DFT results

Crystal & Space group & Functional & Remark & ΔE relative to the F$\bar{4}$3m configuration [meV atom⁻¹] \\
\hline
LiZnN & P4$_{2}$/mmc & PET-OMat-S (machine-learned potential) & - & 105.4 \\
LuPtBi & P4/nmm & r²SCAN & doubtful: it includes the strain energy of another functional's geometry & 266.9 \\